Computed values

With PET-OMAD-S (machine-learned potential), we obtain for trigonal InGa3Al2N6 (P3m1) a heat of formation of -0.76 eV/atom.
Calculations on HfNbN2 (P3m1) with DFT (PBE) yield a heat of formation of -0.95 eV/atom.
Calculations on monoclinic Ga3AlAs3Bi (Pm) with PET-OMat-S (machine-learned potential) yield a heat of formation of -0.21 eV/atom.
Calculations on tetragonal BaSrRuO4 (I4mm) with SevenNet-0 (machine-learned potential) yield a heat of formation of -2.07 eV/atom.
With DFT (PBE), we obtain for cubic PbNbO3 (Pm-3m) a heat of formation of -1.98 eV/atom.
With DFT (PBEsol), we obtain for tetragonal TiVMnCo (P4mm) a heat of formation of -0.31 eV/atom.
Calculations on monoclinic Li6NbAsO8 (P2) with SevenNet-l3i5 (machine-learned potential) yield a heat of formation of -2.07 eV/atom.
With DFT (PBE), we obtain for tetragonal BaCaZr2O6 (P4/mmm) (input structure: variant 2 in space group P4/mmm) (remark: doubtful: it includes the strain energy of another functional's geometry) a heat of formation of -3.21 eV/atom.
Calculations on trigonal CoZnO2 (P3m1) (ferromagnetic configuration) with DFT (PBE) yield a heat of formation of -1.07 eV/atom.
Calculations on orthorhombic Ti3Co2Ni2Si5 (Pmm2) with DFT (PBE) yield a heat of formation of -0.56 eV/atom.
With DFT (PBE), we obtain for rhombohedral Pr2Pt3Ni6 (R-3c) a heat of formation of -0.32 eV/atom.
Calculations on monoclinic Li3RuCo2O6 (C2/m) with PBE+U yield a heat of formation of -1.75 eV/atom.
With MACE-MPA-0 (machine-learned potential), we obtain for Pb2Sn2S3Se (Pm) a heat of formation of -0.48 eV/atom.
With DFT (PBE), we obtain for trigonal CaZnO2 (P3m1) (remark: doubtful: it includes the strain energy of another functional's geometry) a heat of formation of -2.03 eV/atom.
With AM05, we obtain for rhombohedral Hf8O13 (R-3) (remark: doubtful: it includes the strain energy of another functional's geometry) a heat of formation of -3.08 eV/atom.
Calculations on Ti2V3MoN6 (P3m1) with DFT (PBE) yield a heat of formation of -1.09 eV/atom.
With DFT (PBEsol), we obtain for NiSi2 (I4/mmm) a heat of formation of -0.03 eV/atom. Measurements on NiSi2 (Fm-3m) find a formation enthalpy of -92.9 kJ/mol (298 K).
With SCAN, we obtain for tetragonal HfSn3O8 (I-42m) (remark: doubtful: it includes the strain energy of another functional's geometry) a heat of formation of -2.30 eV/atom.
With SevenNet-0 (machine-learned potential), we obtain for cubic TlP (Pm-3m) a heat of formation of 0.60 eV/atom.
With r2SCAN+rVV10, we obtain for trigonal AuGaTe2 (P-3m1) a heat of formation of -0.05 eV/atom.
With PET-OMat-S (machine-learned potential), we obtain for tetragonal GaSc3N4 (P4/mmm) a heat of formation of -1.45 eV/atom.
Calculations on trigonal GeBi3SbS7 (P3m1) with DFT (r2SCAN) (remark: doubtful: it includes the strain energy of another functional's geometry) yield a heat of formation of -0.32 eV/atom.
With DFT (PBEsol), we obtain for trigonal KAgI2 (P-3m1) a heat of formation of -0.93 eV/atom.
Calculations on orthorhombic KNaCoO2 (Cccm) with PBE+U yield a heat of formation of -1.44 eV/atom.
With AM05, we obtain for monoclinic GeSi9C2 (Cm) (remark: doubtful: it includes the strain energy of another functional's geometry) a heat of formation of 0.20 eV/atom.
With DFT (PBEsol), we obtain for orthorhombic HfGe2TiO8 (Pmm2) a heat of formation of -2.40 eV/atom.
Calculations on beta-Sn3N4 (P63/m) with PBE+D3 (remark: doubtful: it includes the strain energy of another functional's geometry) yield a heat of formation of 0.28 eV/atom.
Calculations on monoclinic TaPtS4 (P2/m) with rSCAN (remark: doubtful: it includes the strain energy of another functional's geometry) yield a heat of formation of -0.69 eV/atom.
With BLYP, we obtain for trigonal ZrTiAs2 (P3m1) (P3m1 ordered phase, 32% dissimilar pairs) a heat of formation of -0.99 eV/atom.
With DFT (PBEsol), we obtain for tetragonal NaAg2PS4 (I-42m) a heat of formation of -0.44 eV/atom.
Calculations on cubic Co2Si (Fm-3m) with DFT (PBE) yield a heat of formation of -0.20 eV/atom. When Co2Si (Pnma) is measured, the formation enthalpy is -27.6 kcal/mol, or -0.399 eV/atom (298 K, listed as formation energy).
With optB88-vdW, we obtain for cubic PdSe2 (remark: doubtful: it includes the strain energy of another functional's geometry) a heat of formation of -0.24 eV/atom.